Calculations on BeNa₂F₄ (I-42m) with SevenNet-0 (machine-learned potential) yield a minimum optical phonon frequency ω_min at the Γ point (imaginary modes negative) of 63.62 cm⁻¹.